Computed values

TaN (P6̄m2), V_Ta–O complex, 2 Ta and 4 N around the O atom, energy to form the vacancy counted, O₂ gas as the O source, removed Ta placed in a pure Ta reservoir by PBEsol on rescaled r2SCAN geometries (remark: not checked against measurements) -> solution energy without ZPE correction 2.82 eV, E_sol incl. r2SCAN ZPE 2.88 eV
α-cristobalite SiO2(101) with 4.9 single silanols per nm², band of the antisymmetric Si-Cl stretch of Cl bonded to Si (2 modes per cell) at the reacting site after the step O-H* + Si(nPr)Cl3 → O-SiCl3* + C3H8, 1.6 nm² cell by r2SCAN+rVV10 (remark: not checked against measurements; the product may have lower forms) -> integrated IR absorption intensity per cell, polarised along the surface normal 1.7 km/mol
gaseous C2F3, name: trifluorovinyl radical by PBE0-D3(BJ)//ωB97X-D3(BJ) (remark: not checked against measurements) -> vertical IP 10.40 eV, vertical electron affinity (VEA) 1.42 eV, negative-ion vertical detachment energy 2.87 eV
octafluorocyclobutane adsorbed on TiN(111), with a full layer of NH in the places of the next N, molecular adsorbate, areal density 1.08 nm⁻² by r2SCAN+rVV10 (remark: an idealized termination) -> total Bader charge summed over the adsorbate atoms, net of nuclear charge -0.05 e, work function shift upon adsorption 0.03 eV
Hf₀.₅Zr₀.₅O₂:Fe (Pca2₁, 6.25% cation-site substitution, 1.56% of O sites vacant for charge balance), fully relaxed (zero stress), one Hf₁₅Zr₁₅Fe₂O₆₃ SQS realization, single ferroelectric domain, Voigt axes 1 ∥ long lattice vector and 3 ∥ P counted from fluorite by PBEsol (remark: not checked against measurements) -> stiffness coefficient C44 74 GPa, stiffness coefficient C55 71 GPa, stiffness coefficient C66 110 GPa
Si(100)-(2×1), with one F on each dimer atom, etch step (*Ge)(*Si)(*SiF)SiF + HF(g) → (*Ge)(*SiF)SiF2 + *SiH (HF breaking the Si-Si back bond; Ge in place of one of the site's Si neighbours), 1.18 nm² cell by r2SCAN+rVV10 (remark: not checked against measurements) -> binding energy of the reactant to the surface (negative if bound) -0.43 eV, reaction energy from separated reactants to product -0.85 eV
O vacancy in a stack of amorphous HfO₂ sandwiched between Ti₃AlC(001) electrodes, in a-HfO₂, 5.3 Å from the outermost atomic plane of the electrode at interface 2, coordinated by 4 Hf, 7.2×10¹³ cm⁻² by r2SCAN (remark: one site in one model; the oxide holds a little charge at the Fermi level) -> defect charge state q at the Fermi level of the electrode 0.00 e
RhCl(CO)* → RhCl* + CO* on Si-terminated RhSi(011) (MnP-type, b < a < c) by harmonic transition-state theory on optB88-vdW//rev-vdW-DF2 (remark: the same calculation in rev-vdW-DF2 missed its lab check on barriers; the barrier may be far too high, as the path may not begin at the reactant's lowest pose) -> 200 °C forward rate constant, log10(k/s⁻¹) 2.9, 300 °C forward rate constant, log10(k/s⁻¹) 4.6, 400 °C forward rate constant, log10(k/s⁻¹) 5.8, log10 of the backward rate constant in site⁻¹ s⁻¹ at 300 °C and unit coverages 10.0
AlAs (F-43m), cleavage on the (110) plane, cut between atomic planes 2.01 Å apart, with Al and As outermost on both sides by r2SCAN -> energy per unit area to pull the two half-crystals rigidly apart by 1.05 Å 1.471 J/m², energy per unit area to pull the two half-crystals rigidly apart by 1.4 Å 1.932 J/m², energy per unit area to pull the two half-crystals rigidly apart by 1.9 Å 2.356 J/m², energy per unit area to pull the two half-crystals rigidly apart by 2.6 Å 2.620 J/m², energy per unit area to pull the two half-crystals rigidly apart by 3.6 Å 2.732 J/m², energy per unit area to pull the two halves far apart without relaxation 2.765 J/m²
initially bare InP(110), after adsorbing 12.2 H per nm², 1.47 nm² cell by r2SCAN+rVV10 (remark: a rebuilt layer, which a real surface needn't reach; from a provisional projection) -> mean H-In ICOHP for added H bonded to 1 In -5.00 eV, mean ICOBI per H–In bond, added H with 1 In neighbours 0.89
gaseous CF3, name: trifluoromethyl radical by ωB97X-D3(BJ) -> harm. freq. (mode 1/6, ascending) 507 cm-1, harm. freq. (mode 2/6, ascending) 509 cm-1, harm. freq. (mode 3/6, ascending) 704 cm-1, harm. freq. (mode 4/6, ascending) 1098 cm-1, harm. freq. (mode 5/6, ascending) 1273 cm-1, harm. freq. (mode 6/6, ascending) 1274 cm-1
reaction Mo((CH3)3CNH)N* → Mo((CH3)3CN)N* + H* on Mo/N-terminated β-Mo2N(001) by harmonic transition-state theory on r2SCAN+rVV10//rev-vdW-DF2 (remark: the same calculation in rev-vdW-DF2 missed its lab check on barriers) -> 200 °C forward rate constant, log10(k/s⁻¹) 2.9, 300 °C forward rate constant, log10(k/s⁻¹) 4.7, 400 °C forward rate constant, log10(k/s⁻¹) 5.9
Ru (P6₃/mmc), freestanding (101̄0) thin film (t = 0.7 nm), atomic layers: 6, termination: Ru on both faces, cut 0.78 Å above the adjacent layer, top-face adsorbate: ordered Cl, 8.7 at./nm², temperature: 300 K, transport direction: [12̄10] by r2SCAN (remark: not checked against measurements; magnetic here, unlike the bulk, perhaps spuriously; functionals differ widely on its moments; the adsorbed atoms are so close that they probably repel and overlap) -> ballistic conductance per unit width for a Fermi level shift of -0.2 eV 12.1 G₀/nm, ballistic conductance per unit width for a Fermi level shift of -0.1 eV 12.5 G₀/nm, ballistic conductance per unit width for a Fermi level shift of +0.1 eV 12.0 G₀/nm, ballistic conductance per unit width for a Fermi level shift of +0.2 eV 11.5 G₀/nm
Al (Fm3̄m), Y_Al at the (111) intrinsic stacking fault by r2SCAN (VASP) (remark: this method missed its lab check) -> Δγ per 1% of sites (dilute random solution estimate) -22.0 mJ/m²
θ-Al₂O₃, Al monovacancy, charge +1, spin 1, on the Al site with 4 O at a mean 1.77 Å, about C1 symmetry, nucleus: O with 3 Al at 1.76 to 1.84 Å, 7.72 Å from the atom with the most spin by HSE06 (remark: the state is in doubt) -> ¹⁷O A-tensor eigenvalue of smallest magnitude -0.98 MHz, ¹⁷O A-tensor eigenvalue of intermediate magnitude -1.02 MHz, ¹⁷O principal hyperfine coupling constant (largest in magnitude) -6.93 MHz, A_iso^core(¹⁷O) 1.36 MHz
bare rutile TiO2(110), ordered monolayer of the thiol C4H10S (R-SH → RS* + H*, R = butyl, H* on a surface anion), 2.61 molecules per nm², 1 per cell by rev-vdW-DF2 (remark: sensitive to the slab's thickness) -> total number of gauche linkages in the tails 0 per cell, average number of bonds to the surface 1 per molecule, S(molecule)–Ti(surface) bond length 2.41 Å
wurtzite AlN (P6₃mc), complex formed by O on the N site and an Al monovacancy, charge -1, spin 1/2, about C1 symmetry, nucleus: N with 3 Al at 1.80 Å, 3.45 Å from the atom with the most spin by r2SCAN on HSE06 geometries -> quadrupolar coupling constant CQ for nitrogen-14 -0.26 MHz, Voronoi atomic spin population ρ 0.083 electrons
KAu₄Sn₆ (Fddd), r²SCAN geometry, a < b < c setting by LAK + Boltzmann transport with a constant mean free path (remark: not checked against measurements) -> [ρ(B) − ρ(0)]/ρ(0) (orbital, B ⊥ J, mean of three axes, Bλ = 100 T nm) 7.4 %, [ρ(B) − ρ(0)]/ρ(0) (orbital, B ⊥ J, mean of three axes, Bλ = 1000 T nm) 130 %, longitudinal Lorentz-force magnetoresistance Δρ/ρ0 (three-axis mean, B × mean free path = 100 T nm) 3.7 %, longitudinal Lorentz-force magnetoresistance Δρ/ρ0 (three-axis mean, B × mean free path = 1000 T nm) 34 %
polar orthorhombic (Pca21) ZrO2 with Ce on 6.25% of the cation sites, clamped to the polar phase's (111) plane at +3% biaxial strain, in its own lowest orientation, one quasi-random Zr30Ce2O64 cell by r2SCAN+rVV10 -> mean Bader charge on Ce atoms 2.42 e, mean Bader charge on Zr atoms 2.69 e, mean Bader charge on O atoms -1.34 e
CCHCHC(C)CHC adsorbed on Ir(111) by rev-vdW-DF2 (remark: this method missed its lab check) -> formation energy referenced to gas-phase CH₄ and H₂ 7.15 eV
free-standing (010) slab of antipolar orthorhombic (Pbca) HfO₂ with 6 cation layers, Miller indices referred to a 10.0 × 5.2 × 5.0 Å cell, 2 H₂O adsorbed per 50 Å² surface cell on each side by r2SCAN on r2SCAN+rVV10 geometries (remark: not checked against measurements) -> E_rel w.r.t. monoclinic P21/c bulk and H₂O(g) at 0 K 160.1 meV per cation, energy of the uncleaved crystal above the bulk monoclinic phase (space group P21/c) 44.1 meV per cation
gaseous InMe(hfac), name: (hexafluoroacetylacetonato)(methyl)indium by ωB97M-V//ωB97X-D3(BJ) -> In 5s character of the excess-electron orbital in the relaxed anion 32 %, C 2p character of the excess-electron orbital in the relaxed anion 29 %, In 5p character of the excess-electron orbital in the relaxed anion 28 %, C 2s character of the excess-electron orbital in the relaxed anion 4 %, r_rms of the extra electron's orbital in the relaxed anion 2.1 Å
InGaZnO₄ (P2/m), complex formed by Mg on the Zn site and a Ga monovacancy, Ga and Zn ordered in rows, charge -3, atom: O with 1 Ga at 1.86 Å, 1 Mg at 1.96 Å, 1 Zn at 1.96 Å and 1 In at 2.42 Å, 2.0 Å from the defect by HSE06 ΔSCF on r2SCAN geometries (remark: such values missed their lab check) -> O 1s XPS chemical shift vs. the equivalent site in the defect-free crystal -1.73 eV, O 1s BE shift referenced to the mean over O sites in the pristine host -1.67 eV
O substituting for S in free-standing monolayer 1T-SnS₂ by r2SCAN+rVV10 + spin-orbit coupling (remark: such values missed their lab check) -> (2+/0) CTL above the VBM -0.44 eV, (2+/0) CTL below the CBM 2.40 eV, absolute (+2/0) transition level (vacuum level = 0) -7.55 eV